Computed values

Within HSE, N_i near the SiO2/Si3N4 interface (defect bonded to 1 N and 1 Si at q = +1 and to 1 N and 2 Si at q = -1, located in amorphous Si3N4 1.3 Å from interface 1) (remark: one site in one model; this method missed its lab check) is found to have a transition level above valence band of amorphous Si3N4 (0/-1) of 2.68 eV, a transition level below conduction band of amorphous Si3N4 (0/-1) of 1.76 eV, a transition level above valence band of amorphous SiO2 (0/-1) of 5.10 eV and a transition level below conduction band of amorphous SiO2 (0/-1) of 2.37 eV.